At the r2SCAN level, Ta2Ba2O7 (#12) shows a formation energy of -3.16 eV per atom.

At the r2SCAN level, an Au-for-Si substitution in Cr3Si-type Nb3Si (1 out of 8) shows a substitution energy of 1.08 eV.